rev-vdW-DF2//r2SCAN+rVV10 predicts that the reaction [C6H5S]* + Mo(CO)6 → [C6H5S]Mo(CO)5* + CO at a full inhibitor layer of benzenethiol (bound by PhSH + NH2* → C6H5S* + NH3; 3.4 per nm²) on amorphous Si3N4 with 4.3×10¹⁴ cm⁻² NH2 and 4.3×10¹⁴ cm⁻² NH (cell footprint 1.16 nm²) (remark: not checked against measurements; its edge-sharing tetrahedra may be unusually reactive; one patch of a glass that a learned potential made; the slab has a lower form) has a reaction energy (from the separated reactants to the adsorbed products) of 1.79 eV.

optB88-vdW//rev-vdW-DF2 gives the surface reaction SiCl2(CH3)2_ads → SiCl(CH3)2_ads + Cl_ads on single-crystal Cu(111) (remark: not checked against measurements) a reaction energy (each species adsorbed separately) of -0.24 eV.

optB88-vdW//r2SCAN+rVV10 gives the reaction BuSH → C4H9S* + H* (BuSH = butanethiol) on clean (110) surface of molybdenum (cell footprint 1.12 nm²) (remark: not checked against measurements) a reaction energy (from the separated reactants to the adsorbed products) of -3.40 eV.

RPBE//rev-vdW-DF2 predicts that the formation of surface-bound C6H6 and O from adsorbed cyclo[CH(O)CHCHCHCHCH] on Ir(111) (remark: not checked against measurements) has a reaction energy (each species adsorbed separately) of -0.44 eV.

optB88-vdW//rev-vdW-DF2 gives the reaction Ni(tmeda)Cl* → Ni(tmeda)* + Cl* on Ni-terminated δ-Ni2Si(100) (axes b < a < c) (tmeda: tetramethylethylenediamine) (remark: this method puts whole depositions too far uphill) a reaction energy (each species adsorbed separately) of -0.50 eV.

optB88-vdW//rev-vdW-DF2 gives the reaction CH2CH* + O* → CH2C* + OH* on Rh(111) (remark: not checked against measurements) a reaction energy (each species adsorbed separately) of -0.18 eV.

optB88-vdW//rev-vdW-DF2 predicts that the reaction Zn(Me-amd)* → Zn* + Me-amd* on Ru(0001) (Me-amd: N,N'-dimethylacetamidinate) (remark: this method puts whole depositions too far uphill) has a reaction energy (each species adsorbed separately) of -0.37 eV.

HSE06-D3(BJ)//r2SCAN+rVV10 with a ωB97M-V cluster correction gives the etch step (*Si)3Si• + SF4(g) → (*Si)3SiF + SF3(g) (the dangling bond taking F from SF4) on Si(111) with a monolayer of H (one on each outermost Si atom) (computational cell spanning 1.15 nm² in the surface plane) (remark: not checked against measurements; a structure isn't fully relaxed) a reaction energy (from the separated reactants to the separated products) of -1.71 eV.

optB88-vdW//rev-vdW-DF2 gives the transfer of one hydrogen atom from adsorbed HCO to the Mo/N-terminated β-Mo2N(001) surface to leave adsorbed CO (remark: not checked against measurements) a reaction energy (each species adsorbed separately) of -0.07 eV.

rev-vdW-DF2 on r2SCAN+rVV10 geometries predicts that the reaction Al-N + HF → Al-F + H-N of one molecule with one Al-N bond in amorphous-phase AlN (single representative site, r(Al–N) = 1.86 Å, 4 N on the attacked Al, 4 Al on the leaving N, angles to the bond 84°/112°/136°) (remark: the same calculation in r2SCAN+rVV10 missed its lab check on reaction energies; a learned potential made the glass; other bonds change too; the search is unsure in glasses with a metal; the molecule falls apart with no barrier; the attacked bond doesn't fully break) has a reaction energy (from the free gas and the empty glass, negative if favourable) of 0.24 eV.

rev-vdW-DF2//r2SCAN+rVV10 predicts that the reaction O-GaMe2* + O3 → O-GaMe(CH2-OOOH)* (oxidant's insertion; following O-H* + GaMe3 → O-GaMe2* + CH4; the grafted Ga is bonded to one O and one OH of the surface) on α-cristobalite SiO2(101) terminated by 4.9 non-geminal single silanol groups per nm² (cell cross-section 1.63 nm² parallel to the surface) (remark: not checked against measurements) has a reaction energy (from the separated reactants to the product) of -1.97 eV and a reaction energy (from the separated reactants to the product, at the best site found) of -2.04 eV.

optB88-vdW//rev-vdW-DF2 gives the reaction CCCC* → 2 C2* on Al-terminated γ-TiAl(110) (remark: not checked against measurements) a reaction energy (each species adsorbed separately) of 0.03 eV.